Compound, Case, Theory, Remark, Average O–Si ICOHP of added O bonded to 2 Si [eV], Average O–Si ICOBI of added O atoms coordinated to 2 Si
"initially bare CoSi2(111), ending in a Si-Co-Si trilayer, after adsorbing 12.8 O per nm²", 1.10 nm² cell, r2SCAN+rVV10, "a rebuilt layer, which a real surface needn't reach; from a provisional projection", -8.52, 0.76
"4H polytype SiC(112̄0), adsorbed O coverage 14.9 nm⁻² on the initially clean surface", simulation cell with a 1.07 nm² cross-section parallel to the surface, r2SCAN+rVV10, "a lower structure may exist; a rebuilt layer, which a real surface needn't reach; from a provisional projection", -8.76, 0.77